crystal & system & method & remark & result \\
\hline
a C dangling bond (backed by three Si) with added H near the interface of SiO2 on the polar faces of 4H-SiC (model 3) & 0.9 Å into the 4H-SiC from interface 2, the C face, (000-1), of 4H-SiC against SiO2 & HSE06 & one site in one model; a lower structure may be missing; this method missed its lab check & binding energy (positive if bound) relative to a free H atom (charge 0 before and after) 4.49 eV; binding energy (positive if bound) relative to a free H atom (Fermi level at the VBM of 4H-SiC) 4.49 eV; binding energy (positive if bound) relative to a free H atom (Fermi level at mid-gap of 4H-SiC) 4.49 eV; binding energy (positive if bound) relative to a free H atom (Fermi level at the CBM of 4H-SiC) 3.17 eV \\
Al_In-H complex near the a-Al2O3/a-In3GaZn2O8 interface & z = 2.3 Å into amorphous In3GaZn2O8, with z = 0 at interface 1 & r2SCAN & one site in one model; not checked against measurements & binding energy (positive if bound) relative to a free H atom (charge +1 before and after) 4.95 eV; binding energy (positive if bound) relative to a free H atom (charge 0 before and after) 0.26 eV; binding energy (positive if bound) relative to a free H atom (Fermi level at the VBM of amorphous In3GaZn2O8) 4.95 eV; binding energy (positive if bound) relative to a free H atom (Fermi level at mid-gap of amorphous In3GaZn2O8) 4.50 eV; binding energy (positive if bound) relative to a free H atom (Fermi level at the CBM of amorphous In3GaZn2O8) 3.91 eV \\
Ti on Ga's site with added H near the interface of amorphous HfO2 on amorphous InGa3Zn2O8 & 3.0 Å into the amorphous InGa3Zn2O8 from interface 1 & HSE06 & one site in one model; includes a wider rearrangement of the stack; not checked against measurements & binding energy (positive if bound) relative to a free H atom (Fermi level at the VBM of amorphous InGa3Zn2O8) 5.83 eV; binding energy (positive if bound) relative to a free H atom (Fermi level at mid-gap of amorphous InGa3Zn2O8) 4.40 eV; binding energy (positive if bound) relative to a free H atom (Fermi level at the CBM of amorphous InGa3Zn2O8) 2.97 eV \\
Ge dangling bond (backed by two Ge and one Si) with added H near the interface of SiO2 on relaxed Si0.25Ge0.75(001) & 0.5 Å from interface 2 on the Si0.25Ge0.75 side & HSE06 & one site in one model; a lower structure may be missing; this method missed its lab check & binding energy (positive if bound) relative to a free H atom (charge 0 before and after) 3.18 eV; binding energy (positive if bound) relative to a free H atom (Fermi level at the VBM of Si0.25Ge0.75) 3.18 eV; binding energy (positive if bound) relative to a free H atom (Fermi level at mid-gap of Si0.25Ge0.75) 3.10 eV; binding energy (positive if bound) relative to a free H atom (Fermi level at the CBM of Si0.25Ge0.75) 2.68 eV \\
near-interfacial V_O defect with one H atom added, a-Al2O3 on a-InGaZnO4 & z = 5.1 Å into amorphous Al2O3, with z = 0 at interface 2 & HISS & one site in one model; includes a wider rearrangement of the stack; a lower structure may be missing; the passivant doesn't stay bonded at the defect; its depth differs with its charge; not checked against measurements & binding energy (positive if bound) relative to a free H atom (Fermi level at the VBM of amorphous InGaZnO4) 5.82 eV; binding energy (positive if bound) relative to a free H atom (Fermi level at mid-gap of amorphous InGaZnO4) 4.04 eV; binding energy (positive if bound) relative to a free H atom (Fermi level at the CBM of amorphous InGaZnO4) 2.26 eV \\
Zn substituting for In, with extra H, close to the interface of amorphous Al2O3 with bixbyite-type In2O3(001) & in the bixbyite In2O3 region, d = 3.9 Å from interface 1 & HISS & one site in one model; not checked against measurements & binding energy (positive if bound) relative to a free H atom (charge +1 before and after) 4.30 eV; binding energy (positive if bound) relative to a free H atom (charge 0 before and after) 5.03 eV; binding energy (positive if bound) relative to a free H atom (Fermi level at the VBM of bixbyite In2O3) 5.65 eV; binding energy (positive if bound) relative to a free H atom (Fermi level at mid-gap of bixbyite In2O3) 4.67 eV; binding energy (positive if bound) relative to a free H atom (Fermi level at the CBM of bixbyite In2O3) 2.89 eV \\
an O vacancy with added H near the interface of amorphous SiO2 on amorphous InGaZnO4 (model 2) & 1.7 Å into the amorphous SiO2 from interface 1 & HSE06 & one site in one model; includes a wider rearrangement of the stack; the passivant doesn't stay bonded at the defect; an unsure charge correction; not checked against measurements & binding energy (positive if bound) relative to a free H atom (Fermi level at the VBM of amorphous InGaZnO4) 6.01 eV; binding energy (positive if bound) relative to a free H atom (Fermi level at mid-gap of amorphous InGaZnO4) 4.70 eV \\
an O vacancy with added H near the interface of HfO2 on Si(001) & 0.3 Å into the amorphous HfO2 from interface 1, the upper (001) face of Si against HfO2 & HISS & one site in one model; a lower structure may be missing; the passivant doesn't stay bonded at the defect; the defect moves or rebonds away from this site; not checked against measurements & binding energy (positive if bound) relative to a free H atom (charge +2 before and after) 3.99 eV \\